Simulation summary

At the RPBE level, calcium lead telluride (CaPbTe₂) in R3̄m shows a theoretical smallest direct gap of 1.519 eV.
According to DFT-PBE, a ZrGa2-type TiAl₂(100) slab (7.8 Å film) has a density of states within about 0.2 eV of the Fermi level of 0.742 states/eV per atom.
According to DFT-r2SCAN, a neutral Ta vacancy in TiTaCN in R3m (28-atom cell) has a density of states within about 0.4 eV of the Fermi level of 0.264 states/eV per atom.
According to DFT-PBE, a (110) slab of titanium tantalum silicide (TiTaSi₄) in C2/m (3.4 Å film) has a surface energy of 1.94 J/m2.
At the PBE+D3 level, an Al atom occupying a Si lattice site (Al(Si)) (site 1 of 2) in 4H-SiC in P6₃mc (under +1% of biaxial strain in the (0001) plane, 1 in 16) (remark: doubtful) shows a net spin moment of the cell of 0.014 μB and a largest spin moment on one atom of 0.003 μB.
According to HSE06@PBE, W3MoSe8 in P-6m2 has a theoretical widest gap near the Fermi level of 1.238 eV and a theoretical gap between filled and empty levels of 1.238 eV.
At the PET-MAD-S 1.6 (machine-learned potential) level, a (001) slab of zirconium titanium oxide (ZrTiO₄) in P2/c (10.3 Å film) shows a surface energy of 1.22 J/m2.
According to DFT-HSE06, a two-dimensional crystal of aluminum gallium selenide (Al₃GaSe₄) (remark: doubtful) has an ionization potential of 6.23 eV.